rhombohedral Sb2Te3 (R-3m), interstitial Ni by HSE06 hybrid DFT → nearest-neighbour Ni–Te distance, charge state +1 2.79 angstrom, nearest-neighbour Ni–Te distance, charge state 0 2.56 angstrom